First-principles data

When CoCu (space group Pmmn) is calculated with GGA-PBEsol, the bulk elastic modulus is 193 GPa.

We ran PET-OMAD-S (machine-learned potential) on VNbCB (space group R3m) and found that its bulk elastic modulus is 258 GPa.

We ran GGA-PBE on In3GaS6 (space group R3) and found that its bulk elastic modulus is 73 GPa.

When zinc-blende GaN is calculated with PET-OMAD-S (machine-learned potential), the bulk elastic modulus is 180 GPa. Experimentally, GaN (hexagonal, P63mc) has a bulk modulus of 188 GPa.